Simulation summary

We ran MACE-MPA-0 (machine-learned potential) on a sheet of WSeTe and found that its ΔEf is -0.36 eV atom⁻¹.
We ran PBEsol on Pd4Ni3 (R-3m) (+1% biaxial strain in the (0001) plane) and found that its net magnetization is 0.51 μB per atom.
We ran r2SCAN on PbGeTi2O6 (P4/mmm) (on the lattice of PbSnTi2O6) and found that its calculated smallest direct gap is 2.228 eV.
We ran PBEsol on ordered Ga₀.₅Al₀.₅As (Cm) (uniaxial strain ε = +0.75% along [100]) and found that its lattice parameter a is 26.56 Å, its lattice constant b is 4.020 Å, its c-axis lattice parameter is 6.951 Å, its density is 4.431 g/cc, its mean nearest-neighbour (NN) spacing is 2.462 Å and its distance from gallium to the closest atom in its first coordination shell is 2.466 Å.